Computed values

2H-MoS₂ (P6₃/mmc), N_S defect, 2H, expt. lattice, q = -1, defect point group C_3v; RPBE; mean N–Mo distance (defect N to 3 Mo neighbours) 2.030 angstrom